* BaSnO2S (P4/mmm), at 3 GPa: DFT (PBE) (remark: doubtful) density of states within about 0.2 eV of the Fermi level 0.078 states/eV per atom
* monoclinic Ni₃CrLa₁₁Ge₆ (Cm, no. 8): DFT (PBE) volume 26.7 Å³ per atom
* trigonal Mo₃WTaP₅ (P3m1, no. 156): PET-MAD-S 1.6 (machine-learned potential) volume 14.7 Å³ per atom
* orthorhombic GaAlB₂N₄ (Amm2, no. 38), uniaxial strain ∥ [001]: +2%: DFT (PBEsol) longest distance from Al to its first shell of neighbours 1.863 Å, mean transverse strain -0.552 %
* tetragonal TiHfPb₂O₆ (P4mm, no. 99), P = 10 GPa: PW91 volume 12.8 Å³ per atom
* cubic CoCu₃ (Fm-3m, no. 225): EAM (force field) (remark: not the ground state) volume 12.2 Å³ per atom
* tetragonal Ti₂BiNaO₆ (P4mm, no. 99): DFT (r2SCAN) (remark: doubtful) mean electron effective mass 0.98 electron masses
* orthorhombic MoIrO₅ (Amm2, no. 38), +3.6% (001) biaxial strain: MACE-MPA-0 (machine-learned potential) energy relative to the unstrained cell 40.51 meV/atom, mean in-plane stress, positive in tension 12.33 GPa